DFT results

MnZn₂O₃ [Cc, no. 9], V(Zn)× defect (site 2 of 2), 36-atom cell, chemical potentials of the pure elements
functional: HSE06
remark: doubtful: it includes the strain energy of another functional's geometry
E_f: 4.3 eV

YFe₂Ge₂ [I4/mmm, no. 139], (100) face, 5.9 Å thick
functional: CHGNet 0.3.0 (machine-learned potential)
specific surface energy: 1.1 J/m²

NaAcPo2 [R-3m], (10-10) surface, 8.3 Å film
functional: HSEsol
electron affinity (EA): 3.1 eV

Ge₅Si [P2₁, no. 4], (100) face, 11.8-Å-thick slab passivated with hydrogen
functional: HSE12
calculated minimum direct energy gap: 1.748 eV

ordered NbWS₂.₅Te₁.₅ [Cm, no. 8], Br(S) defect (site 2 of 5), 1/10 substitution
functional: HSE06+D3(BJ)
remark: doubtful: the cells may differ in a second way, such as a distortion that only some of them made, so their differences needn't come from the stated change
mean density of states in a window of roughly ±0.4 eV centred on E_F: 0.236 states/eV per atom

CoI₃ [C2/m, no. 12], V(Co)× defect, iodine-rich, 32 atoms/cell
functional: rVV10
remark: doubtful: the reference from which the result counts may be unsound
E_f: -0.5 eV

BaZnIn₄ [P2₁/m, no. 11], Rb(Ba) defect, 1/4 substitution
functional: HSE06
mean density of states in a window of roughly ±0.4 eV centred on E_F: 0.356 states/eV per atom

ZrAuIn [P63/mmc], neutral In vacancy, 36-atom cell, from the pure elements
functional: PBEsol
E_f: 1.1 eV